Simulation summary

- bare TiN(100) surface versus an amorphous HfO2 surface with 6.7 OH per nm², initial uptake of tetrakis(dimethylamido)hafnium after the inhibitor bis(dimethylamino)dimethylsilane (100 Pa; a full layer wherever it stays), precursor at 10 Pa: transition-state theory on r²SCAN+rVV10 (no better than guessing on published processes) (remark: this method missed its lab check on sticking probabilities; first steps on ideal surfaces, not a film's selectivity; one patch of a glass that a learned potential made; the limits are for a further step that takes 1 s or no time; this approach missed its lab check on selectivity; uptake on HfO2 is rough; uptake on TiN(100) is rough) lower bound on log10 of the TiN(100):HfO2 uptake-rate ratio at 150 °C -24.6, lower bound on log10 of the TiN(100):HfO2 uptake-rate ratio at 250 °C -22.4, lower bound on log10 of the TiN(100):HfO2 uptake-rate ratio at 350 °C 10.5, upper-bound log10 uptake-rate ratio TiN(100)/HfO2 at 150 °C -17.2, upper-bound log10 uptake-rate ratio TiN(100)/HfO2 at 250 °C -13.8, upper-bound log10 uptake-rate ratio TiN(100)/HfO2 at 350 °C 14.1